Calculated properties

PET-OMAD-S (machine-learned potential) gives trigonal Lu2AuCuGe2 (lutetium gold copper germanide) (P3m1, #156) an elastic stiffness coefficient c44 of 62.04 GPa, a νH of 0.282, an isotropic aggregate VP of 3.859 km/s, a polycrystalline shear wave velocity of 2.128 km/s and a ΘD (elastic) of 267.0 K.